When the breakup of surface-bound SiH2Cl into an adsorbed SiH2 fragment and one chlorine adatom on the scandium/silicon-terminated (010) face of ScSi (c the shortest axis, b the longest) is calculated with rev-vdW-DF2, the length of the breaking Si-Cl bond in the transition state is 2.53 Å, the ν_imag of the transition state (magnitude, slab frozen) is 12 cm^-1, the transition-state net Bader charge of the adsorbate is -1.09 e and the ΔE_ZPE‡ for the forward reaction is -0.01 eV.
We ran rev-vdW-DF2 on SiHCl3(ads) → SiHCl2(ads) + Cl(ads) on Si-terminated CoSi2(111), PF3-precovered at 1.8 nm⁻² (cell cross-section 1.12 nm^2) and found that its length of the breaking Si-Cl bond in the transition state is 2.31 Å, its ν_imag of the transition state (magnitude, slab frozen) is 171 cm^-1, its transition-state net Bader charge of the adsorbate is -0.29 e and its ΔE_ZPE‡ for the forward reaction is -0.03 eV.